{"compound": "Zr6ZnAl", "space_group": "#123", "method": "r2SCAN meta-GGA", "density of states at the Fermi level [per eV per atom]": 0.88}